Computed values

Formula & Symmetry & Case & Functional & Remark & Density of electronic states g(E) within roughly 0.4 eV on either side of the Fermi level [states/eV per atom] \\
\hline
Sn3Si5C6Ge2 & P1, no. 1 & Sb substitutional on Si (site 5 of 5), 1 out of 10 & SOGGA & doubtful: the cells may differ in a second way, such as a distortion that only some of them made, so their differences needn't come from the stated change & 0.149 \\